Calculated properties

| Compound | Theory | Remark | Diffusion barrier for hopping along the lower step edge [eV] | E<sub>ES</sub> (hopping), descent saddle relative to terrace saddle [eV] | ES barrier for descent by exchange, E<sub>saddle</sub>(step) − E<sub>saddle</sub>(terrace) [eV] |
|---|---|---|---|---|---|
| Al monomer at a close-packed step on V(110) | r2SCAN+rVV10 | this method missed its lab check on barriers | 0.257 | 1.070 | 0.191 |